harmonic transition-state theory on rev-vdW-DF2 run on reaction C2H6* → 2 CH3* on Si/Ti-terminated C54-TiSi2(131) (axes a < b < c) (remark: this method missed its lab check on barriers) finished: log10 of the forward rate constant in s⁻¹ (200 °C) = -9.4, log10 of the forward rate constant in s⁻¹ (300 °C) = -5.7, log10 of the forward rate constant in s⁻¹ (400 °C) = -3.0, log10 of the backward rate constant in s⁻¹ (300 °C, per site at unit coverages) = -4.4, log10 of the reaction probability per collision from the gas (300 °C) = -15.8
DFT (LDA) run on Y-substituted wurtzite GaN (33.3% cation-site substitution), (0001)-oriented film at -2% biaxial strain, single Ga32Y16N48 special quasirandom structure, monodomain (remark: not checked against measurements) finished: elastic constant C11 = 237 GPa, elastic constant C12 = 134 GPa, elastic constant C13 = 131 GPa, elastic constant C33 = 247 GPa, elastic constant C44 = 47 GPa
scalar-relativistic MP2 run on pair of neutral Mn and Mo atoms in vacuum, most stable electronic state found, E = 0 for the dissociated atoms (remark: not checked against measurements) finished: interaction energy (0.7 Å apart) = 525.7 eV, interaction energy (0.8 Å apart) = 288.4 eV, interaction energy (0.9 Å apart) = 162.2 eV, interaction energy (1 Å apart) = 91.98 eV, interaction energy (1.1 Å apart) = 50.49 eV, interaction energy (2 Å apart) = 1.272 eV
LAK on r2SCAN geometries run on a-InGaZnO4 (cooling rate 3 K/ps), Zn atom (neighbours O at 1.89, 1.98 and 2.00 Å; nearest metal Ga at 2.78 Å; 2.04 Å from the defect) at an O vacancy (charge +1; the missing O was bonded to 1 Ga and 2 Zn; nearest metals Ga at 1.5 Å, Zn at 2.0 Å, Zn at 2.0 Å, Ga at 2.9 Å and Ga at 3.0 Å) (remark: a learned potential made the glass; this form is never the stable one in HSE06) finished: net s spin on the atom (in its PAW sphere) = 0.017 electrons, net p spin on the atom (in its PAW sphere) = 0.029 electrons, net d spin on the atom (in its PAW sphere) = 0.017 electrons
PBEsol on r2SCAN+rVV10 geometries run on (100) slab in vacuum with 8 cation layers cleaved from bulk rock-salt MgO (space group Fm-3m), 2×2 lateral supercell (A = 35 Å²), top and bottom surfaces each carrying 2 NH3 (remark: not checked against measurements; sensitive to the arrangement of H) finished: magnitude of the difference between its faces' vacuum levels = 0.00 eV
DD-r2SCAN run on 4H-SiC, Y dopant on a Si site, most stable geometry for each charge state (remark: the spin is unsure; not checked against measurements) finished: relaxation volume (charge +1, Fermi level at the valence band top) = 13.6 Å³, relaxation volume (charge +1, Fermi level at the conduction band bottom) = 14.1 Å³, slope of the formation energy with tensile biaxial strain in the (001) plane (charge +1, Fermi level at the valence band top) = -437 meV/%, slope of the formation energy with tensile strain under uniaxial stress along [100] (charge +1, Fermi level at the valence band top, minimum over orientations) = -180 meV/%, slope of the formation energy with tensile strain under uniaxial stress along [100] (charge +1, Fermi level at the valence band top, maximum over orientations) = -171 meV/%
r2SCAN on r2SCAN+rVV10 geometries run on non-crystalline ZrO2, one H2 molecule, lowest-energy interstitial site of one cell, centre 2.45 Å from the nearest pristine host atom, shortest contact with the host H···O 2.38 Å (remark: not checked against measurements; a learned potential made the glass; for the intact gas, which may also react with the glass) finished: solution energy (from the free gas, negative if bound) = 0.22 eV
ωB97M-V/SMD//B3LYP-D4 run on aqueous reaction HOOCCOOH + In(OH)2(OGa(OH)2(H2O))(H2O) → In(OH)2(OC(O)(C(O)(OH)))(H2O) + Ga(OH)3(H2O), 1 M undissociated species in pure water, implicit solvent only (remark: checked against only a few measurements) finished: Gibbs energy of reaction at 25 °C = -7.5 kJ/mol, electronic energy of reaction = 9.7 kJ/mol